DFT results

Crystal	System	Method	Remark	Result
N2H4 on amorphous HfO2 with 6.7 OH/nm²	associative (non-dissociative) adsorption at 0.84 nm⁻²	r2SCAN+rVV10	not checked against measurements; one small patch, and a learned potential made the glass	adsorption energy (negative if bound) -1.44 eV
HfCp(NMe2)3 adsorbed on amorphous SiO2 with 4.1 OH per nm²	associative (non-dissociative) adsorption at 0.69 nm⁻²	ωB97M-V//r2SCAN+rVV10	the same calculation in r2SCAN+rVV10 missed its lab check; one small patch, and a learned potential made the glass; the surface is metastable, as it has a lower form; at best metastable, as a reacted form is lower in r2SCAN+rVV10	adsorption energy (negative if bound) -1.29 eV
Ru(C6H6)(chd) adsorbed on Ru(0001) precovered with 3.8 NH per nm²	1.59 nm² cell, chd: 1,3-cyclohexadiene	optB88-vdW//rev-vdW-DF2	the same calculation in rev-vdW-DF2 missed its lab check on clean surfaces	adsorption energy (negative if bound) -1.05 eV; change in adsorption energy from the clean surface (positive if weaker) 0.60 eV
H2O adsorbed on chlorinated α-Al2O3(0001), with 5.1 terminal Cl and 5.1 bridging OH per nm²	associative (non-dissociative) adsorption at 0.73 nm⁻²	RPBE-D3//r2SCAN+rVV10	not checked against measurements	adsorption energy (negative if bound) -0.60 eV